First-principles data

hybrid DFT (HSE06) predicts that the rubidium iron selenide RbFeSe2 [C2/c] has a shortest center-to-vertex distance in the Fe coordination polyhedron of 2.381 Å and a longest Fe–neighbour distance in the first coordination sphere of 2.386 Å.